Calculated properties

rev-vdW-DF2 run on CH₃N(CH₃)CH₂C(CH₃)O(ads) → CH₃N(CH₃)CHC(CH₃)O(ads) + H(ads) on Ni-terminated δ-Ni₂Si(100) (axes b < a < c) finished: breaking C-H bond distance at the TS = 1.60 Å, magnitude of the imaginary frequency at the transition state in the rigid-slab approximation = 765 cm^-1, q_ads(TS), net Bader charge = -0.30 e, ZPE difference between transition state and initial state = -0.23 eV